short-circuited TiB2(0001)/Hf0.5Zr0.5O2(001)/TiB2(0001) capacitor with a polar Pca2_1 film and Ti-terminated electrodes, 8 cation planes thick, ordered alloy, AlB2-type TiB2 strained to fit the film, abrupt single-domain model, polarization counted from cubic fluorite, polarized from bottom to top, with one O moved from the film's outermost layer into the electrode at the bottom interface, one per 79 Å², neutral cell, planes counted from the interface that the polarization points away from
functional: r2SCAN+rVV10
remark: not checked against measurements
local density of states at the Fermi energy in cation plane 7: 0.21 per eV per cation
local density of states at the Fermi energy in cation plane 8: 0.46 per eV per cation

a shorted capacitor of polar (Pca21) Hf0.5Zr0.5O2 (001) between CoAl(110) electrodes, 8 cation planes thick, ordered alloy, CsCl-type CoAl strained to fit the film, abrupt single-domain model, polarization counted from cubic fluorite, polarized from bottom to top, with one O vacancy in the outermost layer at the bottom interface, one per 79 Å², neutral cell, planes counted from the interface that the polarization points away from
functional: r2SCAN+rVV10
remark: not checked against measurements; the electrode is strained by up to 6.9%
local density of states at the Fermi energy in cation plane 7: 0.0038 per eV per cation
local density of states at the Fermi energy in cation plane 8: 0.064 per eV per cation

wurtzite-structured Al0.67Sc0.33N(0001) thin film with ruthenium (0001) top and bottom electrodes shorted together, 8 cation planes thick, ordered alloy with zigzag chains of the rarer cation, hcp Ru strained to fit the film, abrupt single-domain model, with 1 N added for each outermost cation at its top interface, polarized away from the top interface, planes counted from the interface that the polarization points away from
functional: r2SCAN+rVV10
remark: not checked against measurements
local density of states at the Fermi energy in cation plane 7: 0.014 per eV per cation
local density of states at the Fermi energy in cation plane 8: 0.051 per eV per cation

W(110)/wz-AlN(0001)/W(110) heterostructure under short-circuit conditions, 8 cation planes thick, bcc W strained to fit the film, abrupt single-domain model, polarized from bottom to top, with one N vacancy in the layer of cation plane 2 from the bottom, one per 42 Å², neutral cell, planes counted from the interface that the polarization points away from
functional: r2SCAN+rVV10
remark: not checked against measurements
local density of states at the Fermi energy in cation plane 7: 0.0035 per eV per cation
local density of states at the Fermi energy in cation plane 8: 0.019 per eV per cation

short-circuited HfN(111)/ZrO2(001)/HfN(111) capacitor with a polar Pca2_1 film and N-terminated electrodes, film of 8 cation layers, rocksalt HfN strained to the film lattice, monodomain with sharp interfaces, P relative to cubic fluorite, layers numbered from one interface to the other in the direction of P
functional: r2SCAN+rVV10
remark: not checked against measurements; an electrode reconstructed
local density of states at the Fermi energy in cation plane 7: 0.00054 per eV per cation
local density of states at the Fermi energy in cation plane 8: 0.013 per eV per cation

a shorted capacitor of polar (Pca21) Hf0.5Zr0.5O2 (001) between Ti-ended TiN(111) electrodes, 8 cation planes thick, ordered alloy, rock-salt TiN strained to fit the film, abrupt single-domain model, polarization counted from cubic fluorite, with W in place of all the outermost cations and 1 O added for each outermost cation at its top interface, polarized toward the top interface, planes counted from the interface that the polarization points away from
functional: r2SCAN+rVV10
remark: not checked against measurements
local density of states at the Fermi energy in cation plane 7: 0.045 per eV per cation
local density of states at the Fermi energy in cation plane 8: 0.75 per eV per cation

a shorted capacitor of tetragonal (P4mm) PbTiO3 (001) on SrO-ended SrRuO3(001) and under Al(001), 17 cation planes thick, ending in TiO2, cubic perovskite SrRuO3 and fcc Al strained to fit the film, abrupt single-domain model, polarized away from the top interface, reached by spontaneous reversal from the opposite polarity, planes counted from the interface that the polarization points away from
functional: r2SCAN+rVV10
remark: not checked against measurements; an electrode reconstructed
local density of states at the Fermi energy in cation plane 7: 0.24 per eV per cation
local density of states at the Fermi energy in cation plane 8: 0.0024 per eV per cation
local density of states at the Fermi energy in cation plane 9: 0.22 per eV per cation
local density of states at the Fermi energy in cation plane 10: 0.0027 per eV per cation
local density of states at the Fermi energy in cation plane 11: 0.26 per eV per cation
local density of states at the Fermi energy in cation plane 12: 0.0038 per eV per cation

short-circuited Mo(110)/HfO2(001)/Mo(110) capacitor with a polar Pca2_1 film, 8 cation planes thick, bcc Mo strained to fit the film, abrupt single-domain model, polarization counted from cubic fluorite, with 1 O added for each outermost cation at its top interface, polarized away from the top interface, planes counted from the interface that the polarization points away from
functional: r2SCAN+rVV10
remark: not checked against measurements
local density of states at the Fermi energy in cation plane 7: 0.0064 per eV per cation
local density of states at the Fermi energy in cation plane 8: 0.15 per eV per cation